{"formula": "Li₂CuP", "sg": "#63", "xc": "r2SCAN+rVV10", "theoretical band gap [eV]": 0.00}
{"formula": "CsPt₂Se₃", "sg": "#166", "xc": "HSE06", "theoretical band gap [eV]": 1.76}